Calculated properties

Crystal  Space group  Case  Method  Remark  Result  measured
Ge3C  Cm  As substituting for Ge (site 1 of 12), 1 in 36  GFN1-xTB (tight binding)  -  density of states N(E) averaged over approximately EF ± 0.4 eV 0.106 states/eV per atom  -
NbMoS4  P-6m2  Sb substituting for Mo, 1 in 4  optB88-vdW  doubtful  density of states N(E) averaged over approximately EF ± 0.4 eV 0.491 states/eV per atom  -
Zr2SSe2Te  P3m1  -  r2SCAN+D3(BJ)  -  density of states N(E) averaged over approximately EF ± 0.4 eV 0.328 states/eV per atom  -
V5S4  I4/m  -  r2SCAN+rVV10  -  density of states N(E) averaged over approximately EF ± 0.4 eV 0.593 states/eV per atom  -
Sc2TeSe  P3m1  I on the Te site (site 2 of 3), 1 out of 9  DFT (LDA)  -  density of states N(E) averaged over approximately EF ± 0.4 eV 0.615 states/eV per atom  -
TaV4Mo  F-43m  Fe substituting for V, 1 in 16  DFT-PBE  doubtful: the average over energy may be far from the value at the Fermi level itself, and can even change the other way  density of states N(E) averaged over approximately EF ± 0.4 eV 0.664 states/eV per atom  -
alpha-cobalt metal  P63/mmc  -  DFT (r2SCAN)  -  density of states N(E) averaged over approximately EF ± 0.4 eV 0.797 states/eV per atom; spin polarization near the Fermi level -69.29 %; highest spin magnetic moment among all atomic sites 1.738 μ_B  ordered moment 1.72 μB (for Co, 0 K, neutron diffraction)
Ge5C  P-62m  -  DFT-PBE  -  density of states N(E) averaged over approximately EF ± 0.4 eV 0.074 states/eV per atom  -
LiRuGa2  Fm-3m  Ag on the Li site, 1 out of 8  DFT (LDA)  -  density of states N(E) averaged over approximately EF ± 0.4 eV 0.408 states/eV per atom  -
SiSn  Pm  -  DFT-PBE  -  density of states N(E) averaged over approximately EF ± 0.4 eV 0.119 states/eV per atom  -
Cu3Al  Pmmm  neutral Cu vacancy (next to 4 Al and 8 Cu), 32-site supercell  DFT-PBEsol  -  density of states N(E) averaged over approximately EF ± 0.4 eV 0.292 states/eV per atom  -
C15 TaCo2  Fd-3m  -  DFT-PBE  -  density of states N(E) averaged over approximately EF ± 0.4 eV 1.447 states/eV per atom; spin polarization near the Fermi level -14.23 %; highest spin magnetic moment among all atomic sites 0.386 μ_B  -
TaWN2  Pmm2  -  optB86b-vdW  -  density of states N(E) averaged over approximately EF ± 0.4 eV 0.397 states/eV per atom  -
Bi4TeSe  P-3m1  Br on the Te site, doped with 25% bromine  WC  doubtful  density of states N(E) averaged over approximately EF ± 0.4 eV 0.416 states/eV per atom  -
VMo3Te8  Pm  -  DFT (LDA)  -  density of states N(E) averaged over approximately EF ± 0.4 eV 0.403 states/eV per atom  -
TaCuAl  Amm2  neutral Cu on the Al site (next to 4 Al, 2 Cu and 6 Ta), 36-site supercell  DFT (r2SCAN)  doubtful  density of states N(E) averaged over approximately EF ± 0.4 eV 0.583 states/eV per atom  -
Nb3Sb  Pm-3n  -  rSCAN  -  density of states N(E) averaged over approximately EF ± 0.4 eV 0.691 states/eV per atom  -
CsNaF3  Pm-3m  -  DFT-PBE  doubtful  density of states N(E) averaged over approximately EF ± 0.4 eV 1.172 states/eV per atom  -
YAu4Ag  F-43m  In substituting for Au, 1 in 16  DFT-PBEsol  -  density of states N(E) averaged over approximately EF ± 0.4 eV 0.451 states/eV per atom  -
Mg4P2Se  P4/mmm  -  DFT (r2SCAN)  -  density of states N(E) averaged over approximately EF ± 0.4 eV 0.353 states/eV per atom  -
molybdenum mononitride  P63/mmc  -  DFT (LDA)  -  density of states N(E) averaged over approximately EF ± 0.4 eV 0.429 states/eV per atom  -
Ti3V2Si3  P63/mcm  Mn on the vanadium site, 1 out of 8  PW91  -  density of states N(E) averaged over approximately EF ± 0.4 eV 0.689 states/eV per atom  -
AgCuAl2  P2/m  under +2.4% of biaxial strain in the (001) plane (on the ordered crystal's own axes)  DFT-PBEsol  -  density of states N(E) averaged over approximately EF ± 0.4 eV 0.325 states/eV per atom  -
WC-type niobium(III) nitride  P-6m2  -  DFT-PBE  -  density of states N(E) averaged over approximately EF ± 0.4 eV 0.126 states/eV per atom  -
D019 NbCo3  -  vanadium on the Nb site, doped with 25% vanadium  DFT-PBE  doubtful  density of states N(E) averaged over approximately EF ± 0.4 eV 0.991 states/eV per atom; spin polarization near the Fermi level -43.06 %; net magnetic moment of the simulation cell (spin only) 7.177 μ_B; highest spin magnetic moment among all atomic sites 0.932 μ_B  -
MgSi2  R-3m  -  WC  doubtful  density of states N(E) averaged over approximately EF ± 0.4 eV 0.286 states/eV per atom  -
Sn2GeSi  P3m1  Ga on the Si site (next to 1 Ge and 3 Sn), 1 out of 8  DFT (r2SCAN)  -  density of states N(E) averaged over approximately EF ± 0.4 eV 0.127 states/eV per atom  -
TaSnSe2S2  -  two-dimensional (2D) nanosheet  DFT-PBE  -  density of states N(E) averaged over approximately EF ± 0.4 eV 0.326 states/eV per atom  -
Nb2SSe3  P3m1  P substituting for S, 1 in 4  PBE+D2  -  density of states N(E) averaged over approximately EF ± 0.4 eV 0.627 states/eV per atom  -
CaNiZnP2  I-4m2  -  DFT (r2SCAN)  -  density of states N(E) averaged over approximately EF ± 0.4 eV 0.445 states/eV per atom  -
CaHfNi10  P6/mmm  -  revPBE  -  density of states N(E) averaged over approximately EF ± 0.4 eV 1.096 states/eV per atom; spin polarization near the Fermi level -24.13 %; highest spin magnetic moment among all atomic sites 0.324 μ_B  -
ZrMoS4  P-6m2  Cl substituting for S (next to 3 Zr), 1 in 16  GFN1-xTB (tight binding)  doubtful: it relaxed to a cell whose proportions differ from the given one's by over 8%  density of states N(E) averaged over approximately EF ± 0.4 eV 0.295 states/eV per atom  -